Q: What does HSE06 hybrid DFT give for Ag₂CaSrP₂ in P-3m1, #164?
A: The V/N is 22 Å3/atom.

Q: What does OFR2 give for Ga₂Cu₂ZrHf in P-3m1, #164 (1:1 superlattice)?
A: The ΔE_f is -0.4 eV/atom.